First-principles data

M'-type GdTaO4, Ge_Ta defect, on 1 of 4 sublattice sites by PET-OMat-S (machine-learned potential) => substitution energy 6.2 eV
antiperovskite Y3AlC, N_C defect, on 1 of 8 sublattice sites by r2SCAN+D3(BJ)-ATM => substitution energy -2.8 eV
Al1 B2 Mn2 in P4/mbm, Fe_Mn defect, on 1 of 12 sublattice sites by r2SCAN meta-GGA (remark: doubtful: it includes the strain energy of another functional's geometry) => substitution energy 0.1 eV
Hf6 In2 Ru1 in P-62m, Ga_In defect, on 1 of 6 sublattice sites by MACE-MPA-0 (machine-learned potential) => substitution energy -0.7 eV